Q: What does r2SCAN meta-GGA give for Sc_Cu at the (111) CTB in Cu [Fm-3m] (remark: not checked against measurements)?
A: The segregation energy at the site closest to the fault plane (negative = bound) is -0.013 eV and the segregation energy at the lowest-energy site near the fault (negative = bound) is -0.021 eV.